Calculated properties

According to SOGGA, Pd2Pt6Si in Immm has a heat of formation of -0.2 eV/atom.
According to r2SCAN+D3(BJ)-ATM, Hf2InN in R3m has a DOS within ~0.4 eV of E_F of 0.345 states/eV per atom.
At the MS0 level, tetragonal Cr31Sb in I-4m2, no. 119 shows a DOS within ~0.4 eV of E_F of 0.693 states/eV per atom.
At the r2SCAN meta-GGA level, the (110) surface plane of cubic AgPdSc2 in Fm-3m, no. 225 (7.0 Å film) shows a vacuum work function of 3.5 eV.
According to HSE06 hybrid DFT, rhombohedral W5Nb2 in R-3m, no. 166 has a theoretical band gap of 0.0 eV.
At the DFT-LDA level, the (110) surface plane of tetragonal AlZnCa4 in P4/mmm, no. 123 (10.4 Å film) shows a vacuum work function of 3.1 eV.
At the SOGGA level, the point defect Hg_Au (next to 2 In, 4 Mg and 3 Y) in monoclinic InAu3Y3Mg2 in Cm, no. 8 (1 in 9) shows a DOS within ~0.4 eV of E_F of 0.635 states/eV per atom.
According to HSE06 hybrid DFT, monoclinic Sn6Cu2Au3Co in C2/m, no. 12 (remark: doubtful: it includes the strain energy of another functional's geometry) has a heat of formation of 0.0 eV/atom.
At the r2SCAN+D4+SOC level, LaAuZn2In in I-4m2 shows a theoretical band gap of 0.0 eV.
At the rVV10 level, the neutral point defect P_i in orthorhombic ZnP2O4H4 in Pmma, no. 51 (44-atom cell, from the pure elements) shows a ΔE_f of 1.3 eV.
According to MACE-MPA-0 (machine-learned potential), tetragonal Zn2NiCo11Ru2 in I4/mmm, no. 139 has an incompressibility of 181 GPa.
At the r2SCAN meta-GGA level, cubic Cs3TeO4F in P-43m, no. 215 shows an atomic volume of 26 Å3/atom.
According to HSEsol, rhombohedral Au6MgBa2Si in R-3m, no. 166 has a theoretical band gap of 0.0 eV.
At the r2SCAN meta-GGA level, InAlGa4PAs5 in Cm shows a heat of formation of -0.5 eV/atom.
According to r2SCAN meta-GGA, the (100) surface plane of tetragonal MgBaPF in P4/nmm, no. 129 (8.6 Å film) has an IP of 3.8 eV.
According to GGA-PBEsol, cubic Al2Zr3O in P4132, no. 213 has an atomic volume of 16 Å3/atom.